Simulation summary

According to r²SCAN-D4/SMD//B3LYP-D4, aqueous Si–N hydrolysis of the SiF3-NHSi(NH2)3 cluster model of SiN_x with water as the attacking species (associative pathway in pure water, 3 extra explicit H2O) (remark: this method missed its lab check; the vibrations don't confirm a saddle) has a G_rel of the 1st TS (forming Si–O bond, 25 °C, zero at separated reactants) of 18.0 kJ/mol.
According to PBEsol on HSE06 geometries, a complex of a carbon-site vacancy and a vanadium-for-silicon substitution in 4H-SiC (4H polytype, charge 0, spin 1/2, on the hexagonal site of C and the hexagonal site of Si, about Cs symmetry, nucleus: Si with 4 C at 1.87 to 1.90 Å, 3.13 Å from the atom with the most spin, mean of 4 alike) (remark: the isotropic part lacks core polarization) has an isotropic HFCC of ²⁹Si of -16.9 MHz and an anisotropic part b of the silicon-29 hyperfine interaction (where A∥ = a + 2b) of -0.81 MHz.
At the rev-vdW-DF2 level, the band of the N-C stretch of CH2 bonded to C and N (mixed with the N-C stretch of CH3 bonded to N; the highest in wavenumber of 3 such; one mode per cell) at the reacting site before the step O-H* + O-Hf(NEtMe)3* → (O)2Hf(NEtMe)2* + HNEtMe (earlier: Hf(NEtMe)4 binds at O-H and loses NEtMe as HNEtMe) on a-SiO2 surface at a coverage of 4.1 OH/nm² (cell area 1.5 nm²) (remark: one small patch, and a learned potential made the glass) shows an average length of the bonds undergoing the stretching vibration of 1.464 Å.
At the HSE06 on r²SCAN geometries level, a Ga atom (bonded to 4 O; 3.41 Å from the defect) at an O vacancy holding one H (charge +1; as H on metal; the missing O was bonded to 2 Ga and 1 Zn; nearest metals Ga at 1.8 Å, Zn at 2.1 Å, Ga at 2.7 Å, Ga at 3.6 Å and Ga at 3.6 Å) in amorphous Ga-Zn mixed oxide with a molar Ga-to-Zn ratio of 2:1 (remark: such values missed their lab check; a learned potential made the glass) shows a ⁷¹Ga quadrupole coupling constant (C_Q) of -11.8 MHz.
At the r2SCAN level, a Zn atom (bonded to 5 O; 3.64 Å from the defect) at interstitial H (charge +1; as a hydroxyl; nearest metals Zn at 2.5 Å, In at 2.5 Å, Ga at 2.7 Å, In at 2.7 Å and In at 2.9 Å) in amorphous phase of In-Ga-Zn-O with 2:1:1 cation stoichiometry (remark: such values missed their lab check; a learned potential made the glass; includes a lasting rearrangement of the glass) shows a ⁶⁷Zn quadrupolar coupling constant C_Q of 14.5 MHz and an asymmetry parameter η of the electric field gradient tensor of 0.74.
According to r2SCAN, the Zr-Cl pair (Zr on Cu's site and Cl on Cu's site) in Cu (space group Fm-3m, cubic) (108-site cell, d = 4.00 Å (sites 3.57 Å apart), no host neighbours in common) has a closest Cl-Cu contact of 2.40 Å and a distance of the chlorine atom from its nominal lattice position of 0.38 Å.
According to optB86b-vdW, a parallel bilayer of CdI2 midway between AbC AbC and AbC BcA stacking (sites labeled bottom to top, uppercase for anions and lowercase for cations) (remark: not checked against measurements; sensitive to the choice of valence shells) has a bilayer energy minus that of the AbC AbC stacking sequence of 19.09 meV per unit cell and a vertical distance between the nearest atomic planes of adjacent layers of 3.558 Å.
According to PBEsol, adsorbed atomic H on the (111) surface of Ir (space group Fm-3m, cubic) (non-reconstructed (332) vicinal, 12.5 Å terraces separated by close-packed type-B steps with triangular microfacets, H at the step in 1-fold coordination with edge Ir, H–H spacing 8.1 Å along the step) (remark: converged only to about 0.04 eV) has a work-function shift Δφ with respect to the clean surface of 0.06 eV.
According to r²SCAN+rVV10, a loss peak (mostly the antisymmetric N-H stretch of NH2 bonded to two Hf) in the infrared difference spectrum (after less before, reacting groups only, field normal to the surface, 20 cm-1 line width) of the step N-H* + HfCl4 → N-HfCl3* + HCl on aminated monoclinic HfO2(001), with 3.8 bridging NH2 and 3.8 bridging OH per nm² (1.1 nm² cell) (remark: such values missed their lab check in r2SCAN+rVV10; the product may have lower forms) has an ω_harm of 3556 cm^-1.
At the PBEsol ΔSCF on r²SCAN geometries level, the (Zr_In + Mg_In) complex in c-In2O3 (charge 0, on the In site with 6 O at 2.18 Å and the In site with 6 O at 2.13 to 2.23 Å, atom: O with 2 In at 2.13 to 2.20 Å, 1 Zr at 2.14 Å and 1 Mg at 2.20 Å, 2.1 Å from the defect) (remark: such values missed their lab check) shows an O 1s core-level binding energy shift from the defect-free crystal of -0.11 eV.
At the r2SCAN level, a Ga atom (bonded to 4 O; 2.65 Å from the defect) at interstitial H (charge +1; as a hydroxyl; nearest metals Ga at 2.3 Å, Zn at 2.4 Å, Zn at 2.4 Å, Ga at 2.7 Å and Zn at 2.7 Å) in amorphous phase of In-Ga-Zn-O with 1:3:2 cation stoichiometry (remark: not checked against measurements; a learned potential made the glass; without the cell's charged background, about 0.2 eV higher per unit of positive charge; with the core hole its sign may differ) shows an initial-state gallium 1s core-electron binding energy minus its mean value in the film without defects of 0.12 eV and an initial-state Ga 1s core-level binding energy shift relative to the same atom in the defect-free structure of 0.24 eV.
According to RPBE on r²SCAN geometries, phosphorus in place of an titanium atom in amorphous Ti38B25N37 (mean of the per-site values) (remark: not checked against measurements; a learned potential made the glass; only 1 site gave a value; sites were chosen for an easy hop of the host's atom) has an Eb(solute–V_Ti), neighbouring pair, positive for attraction of 0.87 eV and a vacancy-mechanism activation energy referenced to Ti self-diffusion, ΔEm − Eb with Eb positive for attraction of -0.25 eV.
According to optB86b-vdW on r²SCAN geometries, vacancy-mediated cadmium diffusion in NbC (space group Fm-3m, cubic) (substitutional on the Nb site, paired with V_Nb) (remark: not checked against measurements) has a solute–vacancy binding enthalpy at 0 K (positive when the pair is bound) of -0.03 eV.
According to r2SCAN, an O atom (bonded to 1 In and 2 Ga; 3.59 Å from the defect) at interstitial H (charge -1; as a hydroxyl; nearest metals Ga at 2.2 Å, Ga at 2.3 Å, In at 2.7 Å, Ga at 3.3 Å and Ga at 3.6 Å) in amorphous In-Ga oxide (In:Ga = 1:5) (remark: not checked against measurements; a learned potential made the glass; the structure isn't a minimum in HSE06; it may ionize in a larger cell; metals trap two of the electrons, and in HSE06 such forms are almost never as stable as charge +1; without the cell's charged background, about 0.2 eV higher per unit of positive charge; with the core hole its sign may differ) has an initial-state oxygen 1s core-electron binding energy minus its mean value in the film without defects of 0.00 eV and an initial-state O 1s core-level binding energy shift relative to the same atom in the defect-free structure of -0.16 eV.
At the rev-vdW-DF2 level, an ordered monolayer of the amine C8H19N (R-NH2 → RNH2*, R = octyl) on clean (10-10) facet of AlN (3.24 molecules/nm², 1 per cell) (remark: protons moved, so the layer isn't quite the equation's product) shows a gauche defect count of the molecular tails of 0 per cell, an average number of bonds between adsorbate and surface, Nb of 1 per molecule and an adsorbate–substrate bond distance r(N–Al) of 1.83 Å.
According to HISS, missing O atom near the interface of amorphous La2O3 with amorphous HfO2 (z = 0.5 Å into amorphous HfO2, with z = 0 at interface 1) (remark: one site in one model; a lower structure may be missing; the same calculation in HSE06 missed its lab check) has an E(+2/+1) − EV, with EV of amorphous La2O3 of 4.07 eV.
At the HSE06 on r²SCAN+rVV10 geometries level, a bilayer of GaSe-type GaInS2 (S-Ga-In-S from the bottom) on SnS2 in AbC AbbA stacking (anion positions in capital letters, lowest plane first, strained to remove the lattice mismatch) (remark: not checked against measurements) shows an E_VBM − E_vac (top-side vacuum, k at 0.28 of Γ→K) of -7.116 eV, a fraction of the VBM state localized on layer 1 from the bottom of 8 %, a fraction of the VBM state localized on layer 2 from the bottom of 92 %, a conduction band minimum at M relative to the top vacuum level of -5.428 eV, a layer 1 character of the conduction-band minimum (bottom layer = 1) of 98 % and a layer 2 character of the conduction-band minimum (bottom layer = 1) of 2 %.
According to HSE06-D3(BJ)//r²SCAN+rVV10, the reaction Ga(CH3)3(g) → Ga(CH3)2* + CH3* (dissociative adsorption; Ga(CH3)2 goes to the N atom and CH3 to the Ga atom) at two bonded surface atoms (bare Ga and bare N) on bare GaAs(110) surface (1.35 nm² surface cell) (remark: not checked against measurements; the adsorbed state is at another site) has an adsorption energy prior to reaction, negative for binding of -1.12 eV.
At the HSE06 on r²SCAN geometries level, an In atom (bonded to 4 O and 1 H; to 5 O without the defect; 1.89 Å from the defect) at an O vacancy holding one H (charge +1; as H on metal; the missing O was bonded to 2 In and 1 Zn; nearest metals Zn at 1.8 Å, In at 2.0 Å, In at 2.3 Å, In at 3.2 Å and Zn at 3.5 Å) in amorphous In-Zn mixed oxide with a molar In-to-Zn ratio of 1:2 (remark: such values missed their lab check, which had only other elements; a learned potential made the glass) shows a ¹¹⁵In quadrupole coupling C_Q (eQV_zz/h) of -82 MHz.
According to r²SCAN+rVV10, isolated Ga atom on substrate-free 1H-WSe2 single layer with a same-side Se vacancy pair on nearest-neighbour sites of the upper face (adsorption site on approach from below) has a Bader charge of Ga of 0.60 e, a local magnetic moment on the Ga atom from Hirshfeld partitioning of 0.00 Bohr magnetons, a N↑ − N↓ of 1 Bohr magnetons and a shortest gallium–selenium distance of 2.72 Å.
At the HSE06 on r²SCAN geometries level, an O atom (bonded to 4 In; 2.22 Å from the defect) at an O vacancy (charge +2; the missing O was bonded to 2 In and 1 Ga; nearest metals Ga at 2.6 Å, In at 2.6 Å, In at 2.8 Å, In at 3.2 Å and In at 3.4 Å) in amorphous In-Ga oxide (In:Ga = 2:1) (remark: such values missed their lab check; a learned potential made the glass; includes a lasting rearrangement of the glass) shows an oxygen-17 quadrupolar coupling C_Q of 2.91 MHz.
According to r²SCAN with a full core hole, an O atom (neighbours Ga at 1.89 Å (which has 4 O), Ga at 1.92 Å (4 O), Ga at 1.97 Å (6 O), Zn at 2.07 Å (6 O)) in amorphous Ga-Zn oxide (Ga:Zn = 5:1) (defect-free, quenched sample 3, 1 eV broadening, energy scale calibrated to ZnO's measured peak) (remark: not checked against measurements; a learned potential made the glass) has a peak absorption cross section at the oxygen K edge (1st peak out of 3) of 1.42 Mb, an oxygen K-edge photoabsorption cross section at peak 2 of 3 of 0.89 Mb and an O K-edge XANES peak cross-section (peak 3 of 3) of 0.54 Mb.
At the DLPNO-CCSD(T)/CBS//B3LYP-D4 plus ωB97M-V/SMD solvation level, Si–Si bond cleavage in the silicon cluster model SiH3-SiH3 by HF2⁻ in aqueous solution (2 extra explicit H2O, [etchant] = 1 M, associative pathway) (remark: this method missed its lab check; no saddle was found, so a constrained structure stands in for it) shows a relative Gibbs energy of TS2 (Si-Si cleavage, 25 °C, separated reactants = 0) of 95.3 kJ/mol.
At the ωB97M-V//r²SCAN+rVV10 level, the reaction Ga(C2H5)2* → GaC2H5* + H* + C2H4(g) (β-hydride elimination; the group's β H atom goes to a surface In atom that is bonded to its site) at two bonded surface atoms (In-H and As-Ga(C2H5)2) on otherwise unpassivated InAs(110) surface (1.57 nm² surface cell) (remark: not checked against measurements) shows an energy barrier of 1.99 eV and a reverse activation energy from the adsorbed products of 0.99 eV.
According to r²SCAN+rVV10//rev-vdW-DF2, the reaction HCl* → Cl* + H* on Si-terminated MnP-type RhSi(011) (axes b < a < c) precovered with 15.2 F per nm² (1.58 nm² cell) (remark: the same calculation in rev-vdW-DF2 missed its lab check on clean surfaces' barriers; the surface itself rearranges; the layer rearranges into a lower form than its reference; an adsorbed state may be short-lived; the layer has a lower arrangement that the search missed; may include a further rebuilding of the surface; the layer is metastable; only an estimate, as no saddle converged; a reactant or product has no intact minimum) has a reverse activation barrier from the separately adsorbed products of 0.70 eV.
At the level of a mean-field microkinetic model on RPBE//rev-vdW-DF2 (worse than guessing on published processes), plasma-free ALD of Pt onto Pt(111) from (η5-C5H5)Pt(CH3)3 and CH3OH, dosed in that order (doses: 10 Pa for 2 s then 100 Pa for 10 s, with 5 s purges) (remark: this model missed its lab check; the precursor already loosens a ligand as it lands; the model has no sink for the precursor's carbon, so any that stays limits growth; no growth of Pt; that may be false, as this functional puts deposition too far uphill) shows a net growth per cycle of platinum at a deposition temperature of 100 °C of 0.00 atoms/nm², a net growth per cycle of platinum at a deposition temperature of 200 °C of 0.00 atoms/nm², a net growth per cycle of platinum at a deposition temperature of 300 °C of 0.00 atoms/nm² and a net growth per cycle of platinum at a deposition temperature of 400 °C of 0.00 atoms/nm².
According to RPBE//r²SCAN+rVV10, the etch step (*Si)GeF3 → *SiF + GeF2(g) (GeF2 leaving) on slab of Si(111) whose top-layer atoms are each capped with one H (1.15 nm² surface cell) (remark: r2SCAN+rVV10 missed its lab check on desorption) has an energy of reaction to form the isolated products of -0.25 eV.
According to r²SCAN molecular dynamics, the recoil ejection of TiF2 from the surface of initially bare TiN(100), then modified (N replaced by 3 F: 1.4 per nm²) (kick along the outward normal to the group TiF2 as a whole with ligands that it shared with its neighbours, which has 4 Ti-N and 4 F-Ti bonds to the surface and whose Ti lies 1.79 Å below the highest atom, 0.71 nm² cell at 0 K, one trajectory after a recoil of 9.158 eV) has a peak restoring force on the TiF2 group of 4.40 eV/Å, a Δz of TiF2 at F_max of 1.18 Å, an off-normal angle of the TiF2 trajectory as it gets clear of the surface of 44 degrees, an in-plane COM kinetic energy of the outgoing TiF2 as it escapes the surface of 0.66 eV, an internal kinetic energy of TiF2 at the moment of escape of 0.24 eV and an instantaneous kinetic energy of the substrate atoms as the TiF2 breaks clear of 0.83 eV.
At the ωB97X-D3(BJ) level, the gas-phase abstraction SiH(N(CH3)2)3 + O → SiH(N(CH2)(CH3))(N(CH3)2)2 + OH shows an O-H bond length in the second product (bond formed by the reaction) of 0.98 Å, a Mayer bond order of the second product's new oxygen–hydrogen bond of 0.99 and a Hirshfeld atomic charge of O in the second reaction product of -0.17 e.
At the transition-state theory on RPBE//r²SCAN+rVV10 level, the reaction Te (adatom) + As (top layer) → Te (top layer) + As (adatom) (an adatom's exchange into the top layer) on bare GaAs(110) surface (1.35 nm² surface cell) (remark: not checked against measurements) shows a log10 of the rate constant in s⁻¹ at 400 °C of 7.0, a log10 of the rate constant in s⁻¹ at 550 °C of 8.1 and a log10 of the rate constant in s⁻¹ at 700 °C of 8.8.
According to r²SCAN+rVV10, the band of the skeletal bend at N bonded to two C and two Mo (mixed with the rock of CH3 bonded to N; symmetric Mo-N stretch of N bonded to two C and two Mo; one mode per cell) at the reacting site before the step NMe2* → NMe* + CH3* (earlier: NMe2 is adsorbed alone) on bare (110)-oriented Mo (cell area 1.1 nm²) (remark: such values missed their lab check in r2SCAN+rVV10) has an ω_harm of 514 cm^-1 and a harmonic freq. (deuterated, H → D) of 439 cm^-1.
According to harmonic transition-state theory on rev-vdW-DF2, the reaction Ru(Me-amd)2(CO)2* + O* → Ru(Me-amd)2(CO)* + CO2* on Ru(0001) precovered with 7.5 O per nm² (1.59 nm² cell, Me-amd: N,N'-dimethylacetamidinate) (remark: this method missed its lab check on clean surfaces' barriers; the barrier may be far too high, as the path may not begin at the reactant's lowest pose; the barrier may be too low, as DFT didn't follow the whole path; DFT didn't follow the whole path; may be too fast, as any rise to the separated fragments isn't counted) has a base-10 logarithm of the per-site forward rate constant in s⁻¹ at 200 °C and unit coverages of -6.7, a base-10 logarithm of the per-site forward rate constant in s⁻¹ at 300 °C and unit coverages of -3.2 and a base-10 logarithm of the per-site forward rate constant in s⁻¹ at 400 °C and unit coverages of -0.7.